{"compound": "5-atom manganese cluster supported on the bare (10-10) surface of wurtzite ZnO", "system": "lowest form found, unreacted with the surface", "method": "r2SCAN+rVV10", "remark": "this method missed its lab check; rests on an intact structure that is metastable against reacting with the surface; the flat form isn't level", "binding energy relative to separate adsorbed clusters of 3 and 2 atoms (positive if bound) [eV]": 0.21}